Computed values

Calculations on Zr5TaN6 in C2/m with r²SCAN yield an intraband plasma energy at the r2SCAN level of 8.09 eV, a 300 K resistivity of 8-nm-wide square nanowires calculated with the r²SCAN functional of 35.6 μΩ-cm, a phonon contribution to the resistivity at 77 K (Ziman formula, r2SCAN meta-GGA) of 4.21 μΩ-cm, a r2SCAN Drude scattering time τ at room temperature of 2.7 fs, a phonon-limited temperature coefficient of resistivity α (r2SCAN, 300 K) of 0.386 % per K and a ρ_max/ρ_min over crystal directions in r2SCAN of 1.03.

With r²SCAN+U, we obtain for NaMgVO4 in Pnma a magnetic moment per atom of 0.00 μB/atom.

With r²SCAN+U, we obtain for Na4Ni3Sb2O10 in C2/m a volume of 11.4 Å3/atom.

Calculations on CsEr2Cu3S5 in Cmcm with HSEsol yield a formation energy from the elements of -1.48 eV per atom.

With r²SCAN+rVV10, we obtain for Bi6MoO12 in R-3 a volume of 15.1 Å3/atom.

Calculations on rock-salt BaO in Fm-3m with r²SCAN0 yield a total (electronic + ionic) dielectric constant of 43.9. When it is measured, the static permittivity is 34 (298 K).

Calculations on Ag2CdSiTeS3(001) in Cm (another cut) with r²SCAN+rVV10 (remark: may be polar) yield a γ_surf of 0.97 J/m^2.

With r²SCAN, we obtain for ThZnAsN in P4/nmm (temperature: 300, grain: 20) a largest eigenvalue of κ_lat (r2SCAN, phonon BTE, T = 300 K) of 10.82 W/(m·K), a κL (avg., isotopically pure, 300 K, r2SCAN-BTE) of 8.03 W/(m·K), a four-phonon contribution to the total scattering rate of heat-carrying phonons at room temperature (BTE, r2SCAN) of 8.0 %, a mean free path above which phonons carry half of the heat at room temperature (Boltzmann transport, r²SCAN) of 21.7 nm, a κph,a (300 K, r2SCAN BTE) of 10.82 W/(m·K) and a r2SCAN lattice thermal conductivity κL in the b direction at room temperature from the phonon Boltzmann equation of 10.82 W/(m·K).